Simulation summary

TASK gives BaNaNbO₆Pb (No. 216) an effective mass of electrons of 0.28 m_e.
DFT (PBEsol) predicts that MgO₂Zn (No. 156) (+3% uniaxial strain along [11-20], other dimensions held) has an effective mass of electrons of 0.24 m_e.
DFT (r2SCAN) predicts that AgBiCsRb (No. 11) has an effective mass of electrons of 0.20 m_e.
DFT (PBEsol) gives BaO₅Sr₄ (No. 12) (remark: doubtful) an effective mass of electrons of 0.51 m_e.